First-principles data

Compound, Space group, Theory, Index of refraction (n), Birefringence Δn, observed
Ba2YAsO6, Fm-3m, "PBEsol, of the electrons alone, at long wavelengths", 2.127, 0.000, -
rhombohedral Rb3NaF4, R-3m, "r2SCAN, of the electrons alone, at long wavelengths", 1.425, 0.000, -
Ba(N3)2, P21/m, "r2SCAN, of the electrons alone, at long wavelengths", 1.712, 0.311, -
rhombohedral KBi2SbO6, R3, "r2SCAN, of the electrons alone, at long wavelengths", 2.113, 0.077, -
cubic Sr3B2N4, Pm-3m, "r2SCAN, of the electrons alone, at long wavelengths", 1.970, 0.000, -
monoclinic Sr2CdMoO6, C2/m, "r2SCAN, of the electrons alone, at long wavelengths", 2.170, 0.019, -
rhombohedral NaLiMg2F6, R3, "PBEsol, of the electrons alone", 1.413, 0.000, -
hexagonal BaLaAgCl6, P-6, "PBEsol, of the electrons alone", 1.993, 0.034, -
rhombohedral ErSc3O6, R3, "r2SCAN, of the electrons alone, at long wavelengths", 2.064, 0.067, -
monoclinic KNa2B3O6, Cc, "r2SCAN, of the electrons alone, at long wavelengths", 1.533, 0.104, -
hexagonal Sc2O2Se, P6_3/mmc, "r2SCAN, of the electrons alone, at long wavelengths", 2.540, 0.010, -
monoclinic V2O5, Cc, "r2SCAN, of the electrons alone, at long wavelengths", 2.278, 0.436, V2O5 (Pmmn): refractive index = 2.42